Simulation summary

| Crystal | Case | Method | Remark | Result |
|---|---|---|---|---|
| amorphous 2:3:1 indium-gallium-zinc oxide | Ga atom (neighbours O at 1.81, 1.83 and 1.88 Å; H at 1.56 Å; nearest metal Ga at 2.78 Å; 1.56 Å from the defect) at interstitial H (charge -1; as H on metal; nearest metals Ga at 1.6 Å, Ga at 2.3 Å, Ga at 2.5 Å, Ga at 2.7 Å and Ga at 3.0 Å) | HSE06 on r2SCAN geometries | such values missed their lab check; a learned potential made the glass; usually not the lowest form at this charge | quadrupole coupling C_Q of ⁷¹Ga -18.3 MHz; field-gradient asymmetry η 0.55 |
| adsorbed CH2CCH2 → adsorbed CH2CCH + adsorbed H on η2-CuAl(001) with Al/Cu termination, lattice axes labelled so that b < c < a | - | RPBE//rev-vdW-DF2 | not checked against measurements | reaction energy (each species adsorbed separately) 0.94 eV |